Computed values

With DD-RSH-CAM, we obtain for H on O's site in ZrO2 (space group Pca21) (on the 4a site with 3 Zr + 1 O neighbours at a mean 2.23 Å) a nearest-neighbour distance d$_{NN}$ of H (neighbour: Zr), charge +1 of 2.12 angstrom, an off-centre displacement of the H atom at charge +1 of 0.06 angstrom, a nearest-neighbour distance d$_{NN}$ of H (neighbour: Zr), charge -1 of 2.06 angstrom and an off-centre displacement of the H atom at charge -1 of 0.46 angstrom.